Computed values

r²SCAN+rVV10 with HSE06 band edges predicts that Se on Te's site in Zn2TeSe (P-4m2) (in the growth that favours it most) has a formation energy with Fermi level in mid gap of -0.07 eV.

r²SCAN with HSE06 band edges gives a F dopant on an O site (FO) in BaTi4O9 (Pmmn) (site 4e at 0.25 0.6 0.94, in the growth that favours it most) (remark: further charges may be stable) a formation energy with Fermi level in mid gap of -1.12 eV.

r²SCAN with HSE06 band edges gives a Hg self-interstitial (Hg_i) in HgRh2Se4 (Fd-3m) (in the growth that favours it most) a formation energy with Fermi level in mid gap of 1.99 eV.

r²SCAN with HSE06 band edges predicts that S on Se's site in Zn5SeS4 (I-4m2) (in the growth that favours it most) has a formation energy with Fermi level in mid gap of -0.07 eV.

r²SCAN+rVV10 with HSE06 band edges gives a Ga dopant on a Ge site (GaGe) in ordered GeTe0.25Se0.75 (R3m) (site 9b at 0.16 0.84 0.33, in the growth that favours it most) (remark: further charges may be stable) a formation energy with Fermi level in mid gap of 0.67 eV.

r²SCAN with HSE06 band edges gives a Si dopant on a P site (SiP) in IrPTe (Pbca) (in the growth that favours it most) a formation energy with Fermi level in mid gap of 0.45 eV.

r²SCAN with HSE06 band edges predicts that a N vacancy (VN) in CaGeN2 (I-42d) (in equilibrium with the phases into which the crystal would decompose) (remark: The perfect crystal gains by a distortion that a defect or a carrier set off in another calculation, so it is probably unstable at 0 K, and these numbers are for the undistorted form) has a formation energy with Fermi level in mid gap of 1.74 eV.

r²SCAN+rVV10 with HSE06 band edges predicts that O on P's site in SrIn2P2 (P63/mmc) (in the growth that favours it most) has a formation energy with Fermi level in mid gap of 2.10 eV.